Calculated properties

gaseous ScCp2H⁻, doublet, anion of: bis(cyclopentadienyl)hydridoscandium by ωB97X-D3(BJ) => zero-point energy 4.665 eV
gaseous InCp3⁺, doublet, cation of: tris(cyclopentadienyl)indium by ωB97X-D3(BJ) => zero-point energy 6.788 eV
gaseous Zr(OMe)4(PH3)⁻, doublet, anion of: tetramethoxo(phosphine)zirconium by ωB97X-D3(BJ) (remark: the ion is at best metastable) => zero-point energy 5.136 eV
gaseous SiCl3(hfac)⁺, doublet, cation of: trichloro(hexafluoroacetylacetonato)silane by ωB97X-D3(BJ) => zero-point energy 2.041 eV
gaseous MnCp(CO)(PF3)⁺, quartet, cation of: carbonyl(cyclopentadienyl)(trifluorophosphine)manganese by ωB97X-D3(BJ) (remark: a ground state's spin is unsure) => zero-point energy 2.843 eV
gaseous La(OEt)3⁺, doublet, cation of: triethoxolanthanum by ωB97X-D3(BJ) => zero-point energy 5.639 eV
gaseous Cr(CO)5(NH3), name: amminepentacarbonylchromium by ωB97X-D3(BJ) => zero-point energy 2.224 eV
gaseous Te(NHMe)(NEtMe)⁻, doublet, anion of: (ethylmethylamido)(methylamido)tellurium by ωB97X-D3(BJ) => zero-point energy 4.395 eV
gaseous Cr(CO)5(PF3), name: pentacarbonyl(trifluorophosphine)chromium by ωB97X-D3(BJ) => zero-point energy 1.480 eV
gaseous Zr(GeH3)(NMe2)3, name: tris(dimethylamido)(germyl)zirconium by ωB97X-D3(BJ) => zero-point energy 7.322 eV
gaseous Ni(allyl)(hfac), name: (allyl)(hexafluoroacetylacetonato)nickel by ωB97X-D3(BJ) => zero-point energy 3.818 eV
gaseous Sc(allyl)3⁺, doublet, cation of: tris(allyl)scandium by ωB97X-D3(BJ) => zero-point energy 5.658 eV